Cd$_2$ZnTe$_3$ (space group Cc); r2SCAN + spin-orbit coupling; undoped Seebeck coefficient (600 K) -636 μV/K; undoped Seebeck coefficient (900 K) -412 μV/K
LiRh$_2$Si$_2$ (space group P4/mbm); HSE06 + spin-orbit coupling; undoped Seebeck coefficient (300 K) 1 μV/K; undoped Seebeck coefficient (600 K) 2 μV/K; undoped Seebeck coefficient (900 K) 3 μV/K
KBiSe2 (space group R-3m); r2SCAN + spin-orbit coupling (remark: The undoped crystal's own electrons and holes change the coefficient by 10 μV/K or more up to 10¹⁹ per cm³ at 900 K, and the second set's often at heavier doping and lower temperature too. Those values, of which some even have their sign reversed, hang on the gap, and on giving electrons and holes the same relaxation time. r2SCAN usually makes a gap too narrow. HSE06 gives these bands a gap of 1.17 eV); undoped Seebeck coefficient (600 K) -516 μV/K; undoped Seebeck coefficient (900 K) -330 μV/K
Hg$_2$Ge$_2$AsP$_3$ (space group C2); HSE06 + spin-orbit coupling; undoped Seebeck coefficient (300 K) -523 μV/K; undoped Seebeck coefficient (600 K) -295 μV/K; undoped Seebeck coefficient (900 K) -197 μV/K
BaLaCuS$_3$ (space group Pnma); r2SCAN + spin-orbit coupling (remark: The undoped crystal's own electrons and holes change the coefficient by 10 μV/K or more up to 10¹⁸ per cm³ at 900 K, and the second set's often at heavier doping and lower temperature too. Those values hang on the gap, and on giving electrons and holes the same relaxation time. r2SCAN usually makes a gap too narrow. HSE06 gives these bands a gap of 1.92 eV); undoped Seebeck coefficient (a, 900 K) -636 μV/K; undoped Seebeck coefficient (b, 900 K) -473 μV/K; undoped Seebeck coefficient (c, 900 K) -581 μV/K
Ca$_2$Ir$_2$Si (space group C2/c); HSE06 + spin-orbit coupling; undoped Seebeck coefficient (300 K) -5 μV/K; undoped Seebeck coefficient (600 K) -8 μV/K; undoped Seebeck coefficient (900 K) -10 μV/K
ZnPd$_2$PtO$_6$ (space group Cmmm); r2SCAN + spin-orbit coupling (remark: The undoped crystal's own electrons and holes change the coefficient by 10 μV/K or more up to 10²⁰ per cm³ at 300 K, up to 10²¹ at 600 K and up to 10²¹ at 900 K, and the second set's often at heavier doping and lower temperature too. Those values hang on the overlap, and on giving electrons and holes the same relaxation time. r2SCAN can close a real gap. HSE06 gives these bands a gap of 0.11 eV); undoped Seebeck coefficient (a, 300 K) -152 μV/K; undoped Seebeck coefficient (a, 600 K) -198 μV/K; undoped Seebeck coefficient (a, 900 K) -214 μV/K; undoped Seebeck coefficient (b, 300 K) -160 μV/K; undoped Seebeck coefficient (b, 600 K) -175 μV/K; undoped Seebeck coefficient (b, 900 K) -199 μV/K
TiRhAs (space group Pnma); r2SCAN + spin-orbit coupling (remark: The undoped crystal's own electrons and holes change the coefficient by 10 μV/K or more up to 10²¹ per cm³ at 300 K, up to 10²¹ at 600 K and up to 10²¹ at 900 K, and the second set's often at heavier doping and lower temperature too. Those values hang on the overlap, and on giving electrons and holes the same relaxation time. r2SCAN can close a real gap. HSE06 gives these bands no gap); undoped Seebeck coefficient (300 K) 25 μV/K; undoped Seebeck coefficient (600 K) 16 μV/K; undoped Seebeck coefficient (900 K) 14 μV/K